DFT results

Compound; Symmetry; System; Functional; Remark; CBM depth below vacuum [eV]
(100) tetragonal Y₂Ge₃N₄O₃ surface; P4̄2₁m; 11.7 Å film; HSE06; -; 2.73
monoclinic GeC; P2/m; free-standing 2D crystal, 3 layers; HSE06+D3(BJ); -; 4.31
(010) monoclinic Sn₂BiSbTe₅ surface; Cm; 6.2 Å film; r2SCAN; -; 3.65
Ba2Si; Pnma; (001) surface, 10.0 Å film; optB88-vdW; -; 2.10
(100) orthorhombic RbLiBr₂ surface; Immm; 8.5 Å film; HISS; -; 1.70
Ge; P42/mnm; (101) surface, 9.7 Å film, hydrogen-capped; r²SCAN+D3(BJ); -; 3.43
(001) monoclinic CdGa₂SnO₆ surface; C2/c; 11.1 Å film; r²SCAN-L; -; 5.08
Si₂Te; -; free-standing 2D crystal; HSE06; -; 4.12
AlAsSiS; -; gallium-for-aluminum substitution (Ga_{Al}) in a sheet, 1 in 12; r2SCAN; doubtful; 3.83
(110) tetragonal Rb₄KF₅ surface; I4/m; 12.4 Å film; rev-vdW-DF2; -; 1.25
CsHSe; -; (100) thin film, about 10 Å thick (on the ordered crystal's own axes); r2SCAN; -; 1.09
(010) monoclinic B₄P₂AsSb surface; Cm; 8.4 Å film; HSE06; -; 4.60
Tl3In2I5; C2/m; (110) surface, 9.2 Å film; PBEsol; -; 3.12
(112̄0) rhombohedral MgCdSTe surface; R3m; 6.5 Å film; HISS+SOC; -; 3.27
rhombohedral PbZnTe₂; R3m; free-standing 2D crystal, 2 layers; sX-LDA; doubtful; 4.47
rhombohedral Te₂As₂Se; R3̄m; free-standing 2D crystal, 3 layers; HSE06+D3; -; 4.04
Cd3HgS2Se2; R3m; (11-20) surface, 4.2 Å film; PBEsol; -; 3.98
CuAsSe2; -; (100) film, about 8 Å thick (on the ordered crystal's own axes), with Sb for the outermost As; MS0; -; 4.27
TlGeI3; Pnma; (010) surface, 4.3 Å film; PBEsol; -; 3.42
(100) orthorhombic MgCd₂S₃ surface; Cmc2₁; 18.4 Å film; r2SCAN; -; 4.04
As₄S₃Te₃; -; free-standing 2D crystal; HSE06@PBE; doubtful; 4.79
(100) orthorhombic FrCuO surface; Cmcm; 15.2 Å film; HSE06; -; 1.40
(100) orthorhombic In₂Ga₃AsSb₄ surface; Imm2; 8.7 Å film; HSE06; -; 3.72
(100) orthorhombic GaAlAsSb surface; Pmm2; 14.6 Å film; r2SCAN; -; 4.14
Cd4ZnSe2Te3; Imm2; (010) surface, 8.8 Å film; optB88-vdW; -; 4.14
In₂PSb; -; (110) thin film, about 9 Å thick, with N for the outermost P; HSE06; -; 4.03
PbCdBr2I2; C2/m; sheet, 1 layer; r²SCAN+rVV10; -; 3.68
YTlGeBr₆; -; (112̄0) thin film, about 14 Å thick (on the ordered crystal's own axes), with Cl for the outermost Br; HSE06; -; 2.68
(112̄0) trigonal HgZn₂S₂Se surface; P3m1; 7.9 Å film; SCAN+rVV10; -; 4.30
Rb2HgO2; I4/mmm; (110) surface, 11.6 Å film; r2SCAN; -; 1.39
(112̄0) trigonal HgZn₃STe₃ surface; P3m1; 10.6 Å film; r2SCAN; -; 3.80
hexagonal NiO₂; P6₃mc; free-standing 2D crystal, 1 layer; rVV10; -; 7.03